DFT results

hybrid DFT (HSE06) run on ordered ZnSe0.5S0.5 [P-4m2] finished: computed band gap = 2.86 eV
PBEsol0 run on GaScBN3 [P3m1], on the lattice of GaAlBN3 finished: computed band gap = 4.46 eV
rev-vdW-DF2 run on Ta3Si4C5Ge2 [Cm] finished: computed band gap = 0.00 eV
DFT (r2SCAN) run on Au3CuSn4 [P2/m], -3% uniaxial strain along [001] finished: computed band gap = 0.00 eV